## YHfSbO6 (space group P-31c), at 600 K
r²SCAN results
ω at 50% κ_ph accumulation (100 nm grains): 70 cm^-1
ω at 90% κ_ph accumulation (100 nm grains): 257 cm^-1

## NaCl-type TbN
HSE results
relaxation-time-normalized electrical conductivity of the undoped crystal at 600 K: 0.0049 ×10¹⁸ per Ω m s
relaxation-time-normalized electrical conductivity of the undoped crystal at 900 K: 0.12 ×10¹⁸ per Ω m s

## Be2MgAs2 (space group P-3m1), temperature: 300 K
r²SCAN results
κ_L: 12 W/m·K
isotopically pure lattice thermal conductivity: 12 W/m·K
κ_lat (grain size 100 nm): 8.5 W/m·K
phonon thermal diffusivity D_ph: 5.2 mm²/s
C_V/V: 2.23 MJ/(m³ K)
heat-capacity-weighted anharmonic phonon linewidth as a percentage of frequency: 1.2

## In2Se5 (space group Cc)
r²SCAN results
Fröhlich polaron binding energy E_p (hole): 36 meV
electron polaron binding energy (Fröhlich model): 14 meV